According to PBEsol on HSE06 geometries, Zn on Al's site (charge -1; 2.1 Å into the amorphous Al2O3 from the interface; nearest its centre are Zn at 0.0 Å, O at 1.9 Å and O at 1.9 Å) in a stack of a-Al$_{2}$O$_{3}$/a-InGaZn$_{4}$O$_{7}$ stack (remark: atoms' shifts narrowly missed their lab check; one small model of the interface) has an initial-state Al 2p XPS shift produced by the defect at a single atomic site 3.3 Å from its center of -0.46 eV, an initial-state O 1s XPS shift produced by the defect at a single atomic site 3.4 Å from its center of -0.36 eV, an initial-state Al 2p XPS shift produced by the defect at a single atomic site 3.4 Å from its center of -0.27 eV and an initial-state O 1s XPS shift produced by the defect at a single atomic site 3.5 Å from its center of -0.30 eV.
According to PBEsol on HSE06 geometries, an O vacancy with added 2 H (charge +2; 0.1 Å into the amorphous Al2O3 from the interface; nearest its centre are H at 0.6 Å, H at 1.4 Å and Al at 1.8 Å) in a stack of amorphous Al2O3 on amorphous InGa3Zn2O8 (remark: atoms' shifts narrowly missed their lab check; one small model of the interface; includes a wider rearrangement of the stack) has an initial-state Al 2p XPS shift produced by the defect at a single atomic site 1.8 Å from its center of 0.92 eV, an initial-state O 1s XPS shift produced by the defect at a single atomic site 2.1 Å from its center of 1.74 eV, an initial-state Ga 2p XPS shift produced by the defect at a single atomic site 2.2 Å from its center of 0.27 eV, an initial-state O 1s XPS shift produced by the defect at a single atomic site 2.3 Å from its center of 1.04 eV, an initial-state O 1s XPS shift produced by the defect at a single atomic site 2.4 Å from its center of 0.75 eV and an initial-state In 3d XPS shift produced by the defect at a single atomic site 2.5 Å from its center of 0.77 eV.